At the r²SCAN+rVV10 level, Nb2O5(100) with a ScPO4(110) overlayer shows a W_sep of 0.679 J/m^2, a shortest nearest-neighbor distance across the interface of 2.13 angstrom and an interfacial dipole of 0.528 eV.

According to HSE06 with r²SCAN's spin-orbit shift, an AlOCl/HfS2 van der Waals heterostructure has a calculated Eg(HfS2) of 2.01 eV and a calculated Eg(AlOCl) of 7.51 eV.

According to r²SCAN+rVV10, 2L-NbTe2I2 has an interlayer normal stiffness of 35.4 GPa/nm, an interfacial shear stiffness of 8.77 GPa/nm and a spacing between the closest atomic planes of the two layers of 2.39 angstrom.

At the r²SCAN+rVV10 level, Cu2CdSiSe4(010) with a MgPd(111) overlayer shows a shortest nearest-neighbor distance across the interface of 2.53 angstrom and an interfacial dipole of -0.163 eV.

At the HSE06 with spin–orbit coupling level, the ZnCdS (Zn fraction 0.25)/GaAs heterojunction grown on Ge(110) shows a band offset VBM(Zn0.25Cd0.75S) − VBM(GaAs) of -1.41 eV, a calculated Eg(Zn0.25Cd0.75S) of 2.29 eV and a calculated Eg(GaAs) of 1.31 eV.

At the r²SCAN+rVV10 with HSE06 band edges level, a Ti3AlN(100) contact to NaInSe2(10-14) (remark: this method failed a lab check: a barrier's change between two metals on one substrate) shows a Schottky barrier Φn of -0.219 eV and a Schottky barrier Φp of 2.00 eV.

At the r2SCAN level, tetragonal Ga3CuP2Te2 (space group P-4m2, No. 115) shows a mass per unit volume of 5.20 g/cm3, a decomposition energy ΔEd (compound minus competing phases) of 43 meV/atom and an E_coh per atom of 3.36 eV per atom.

According to r²SCAN+rVV10, I4/mmm Y2BiO2(001) on Fd-3m Si(100) has a shortest nearest-neighbor distance across the interface of 3.38 angstrom and an interfacial dipole of -1.25 eV.

According to r²SCAN+rVV10, P63/mmc Ti3SiC2(0001) on F-43m BAs(110) has a shortest nearest-neighbor distance across the interface of 2.21 angstrom and an interfacial dipole of -0.0390 eV.

At the r²SCAN+rVV10 level, CaCd2As2(0001) with a hexagonal BN(0001) overlayer shows a W_sep of 0.412 J/m^2, a shortest nearest-neighbor distance across the interface of 3.04 angstrom and an interfacial dipole of -0.808 eV.

At the r²SCAN+rVV10 with HSE06 band edges level, a film of hexagonal CdSe(0001)A on MoSe2(0001) shows a band offset VBM(CdSe) − VBM(MoSe2) of -0.141 eV and a band offset CBM(CdSe) − CBM(MoSe2) of -0.0848 eV.

According to r²SCAN+rVV10 with HSE06 band edges, a film of Si2CN4(100) on RuSi(110), fit 2 has a band offset VBM(Si2CN4) − VBM(RuSi) of -2.20 eV and a band offset CBM(Si2CN4) − CBM(RuSi) of 2.87 eV.

At the r²SCAN+rVV10 with HSE06 band edges level, Pnna BiNbO4(010) on Fd-3m ZnCr2O4(111) shows a band offset VBM(BiNbO4) − VBM(ZnCr2O4) of -0.454 eV and a band offset CBM(BiNbO4) − CBM(ZnCr2O4) of -0.569 eV.

According to r²SCAN+rVV10, Cu3Al(100) with a SrMg(111) overlayer has a W_sep of 1.86 J/m^2, a shortest nearest-neighbor distance across the interface of 2.49 angstrom and a contact potential difference Φ(SrMg) − Φ(Cu3Al) of -2.00 eV.

At the r²SCAN+rVV10 level, InAs(110) with a ZrRh3(110) overlayer, fit 2 shows a shortest nearest-neighbor distance across the interface of 2.36 angstrom and an interfacial dipole of -0.0647 eV.

At the r²SCAN+rVV10 with HSE06 band edges level, ML PtTe2 on a Ru(0001) electrode (remark: this method failed a lab check: a barrier's change between two contacts, against spectra) shows a Schottky barrier Φn of 1.03 eV and a Schottky barrier Φp of -0.375 eV.

At the r²SCAN+rVV10 with HSE06 band edges level, a WTe2/Mo0.25W0.75Se2 van der Waals heterostructure (remark: this method failed a lab check: barrier for holes) shows a band offset VBM(Mo0.25W0.75Se2) − VBM(WTe2) of -0.610 eV.

According to r²SCAN+rVV10, hexagonal CdS(10-10) with a TiC(100) overlayer (remark: this method failed a lab check: work of separation) has a W_sep of 0.720 J/m^2.

At the r²SCAN+rVV10 level, PdSb2(100) with a V(100) overlayer shows a W_sep of 2.86 J/m^2, a shortest nearest-neighbor distance across the interface of 2.63 angstrom and a contact potential difference Φ(V) − Φ(PdSb2) of -0.589 eV.

According to r²SCAN+rVV10, Sb2S3(100) with a Sb2AsS2(20-1) overlayer has a W_sep of 0.348 J/m^2, a shortest nearest-neighbor distance across the interface of 3.11 angstrom and an interfacial dipole of -0.122 eV.

At the r²SCAN+rVV10 level, the V(110)/MgO(001) interface (remark: this method failed a lab check: a work of adhesion's change between two substrates) shows a W_sep of 1.14 J/m^2, a Wad (capped at 2γ_metal) of 1.14 J/m^2 and an equilibrium wetting angle θeq of 128 deg.

According to r²SCAN+rVV10, TaN(10-10) [P-62m] with an Y5Ge3(10-10) overlayer has a W_sep of 3.78 J/m^2, a shortest nearest-neighbor distance across the interface of 2.22 angstrom and a contact potential difference Φ(Y5Ge3) − Φ(TaN) of -0.754 eV.

At the r²SCAN+rVV10 level, Fm-3m CsH(110) on Fd-3m Si(110) shows a W_sep of 1.08 J/m^2, a shortest nearest-neighbor distance across the interface of 1.53 angstrom and an interfacial dipole of -3.56 eV.

At the r²SCAN+rVV10 level, Pa-3 MgTe2(110) on Pm-3m BaSnO3(110) shows a W_sep of 1.08 J/m^2, a shortest nearest-neighbor distance across the interface of 1.96 angstrom and an interfacial dipole of 0.708 eV.

According to r²SCAN+rVV10, P4/nmm Ta2Se(001) on P42/mnm GeO2(100) (remark: this method failed a lab check: work of separation) has a W_sep of 0.419 J/m^2.

At the r2SCAN level, the amorphous ZrO2/ReTa interface (remark: a learned potential made the glass) shows a metal work function after separation from the dielectric of 4.04 eV and a work of separation W_sep without relaxation of 3.57 J/m^2.

According to r²SCAN+rVV10 with HSE06 band edges, a film of Si3Ge(110) [diamond structure (100)] on Sr2Sn(001), fit 2 has a band offset VBM(Si3Ge) − VBM(Sr2Sn) of -0.164 eV and a band offset CBM(Si3Ge) − CBM(Sr2Sn) of 0.134 eV.

According to r²SCAN+rVV10, Im-3m Ta(110) on P6/mmm Li3N(10-10) has a shortest nearest-neighbor distance across the interface of 1.98 angstrom and an interfacial dipole of 3.68 eV.

At the r²SCAN+rVV10 level, P-3m1 MgI2(0001) on P-3m1 MgCl2(0001) shows a W_sep of 0.157 J/m^2, a shortest nearest-neighbor distance across the interface of 3.77 angstrom and an interfacial dipole of -0.00388 eV.

According to r2SCAN, orthorhombic aluminium tantalate (space group Pbcn, No. 60) has a mass per unit volume of 7.52 g/cm3, a decomposition energy ΔEd (compound minus competing phases) of -27 meV/atom and an E_coh per atom of 7.03 eV per atom. In the lab, AlTaO4 (Pbcn) shows a density of 7.47 g/cm³ (alumotantite).

According to r²SCAN+rVV10, ThTe(110) with a Bi4Se3(0001) overlayer has a W_sep of 1.49 J/m^2, a shortest nearest-neighbor distance across the interface of 2.84 angstrom and a contact potential difference Φ(Bi4Se3) − Φ(ThTe) of 2.70 eV.

According to HSE06 with r²SCAN's spin-orbit shift, a MoSTe/Mo0.75W0.25Te2 van der Waals heterostructure has a calculated Eg(Mo0.75W0.25Te2) of 1.33 eV and a calculated Eg(MoSTe) of 1.49 eV.